tetragonal Ta$_{3}$In (P4/mmm), +2.4% equibiaxial strain in (100) by HSE06 hybrid DFT → volume per atom 19.2 Å3/atom
monoclinic Sn$_{4}$SSe$_{2}$Te (P2/m) by HISS → volume per atom 27.7 Å3/atom
hexagonal AgCuAl$_{2}$O$_{4}$ (P$\bar{6}$m2), -3.6% equibiaxial strain in (0001) by DFT (PBEsol) → volume per atom 9.8 Å3/atom
PtAg3 (Pm-3m), +2% uniaxial strain along [111] by PET-OMAD-S (machine-learned potential) → volume per atom 16.2 Å3/atom
cubic ScHfRuFe (F$\bar{4}$3m) by DFT (PBEsol) → volume per atom 15.4 Å3/atom
monoclinic Sn$_{3}$Si$_{2}$Ge$_{2}$C$_{3}$ (Cm) by DFT-LDA → volume per atom 16.3 Å3/atom
monoclinic LaCN$_{2}$Br (P2$_{1}$/m) by PET-OMat-S (machine-learned potential) → volume per atom 17.2 Å3/atom
TiCu4Al3 (P4/mmm) by HSE06 hybrid DFT → volume per atom 13.5 Å3/atom